Task: estimate the r2SCAN with HSE06 band edges result for Sb on Ge's site in Ba2GeO4 (P21/c) (in the growth that favours it most).
Answer: formation energy with the Fermi level at midgap 0.80 eV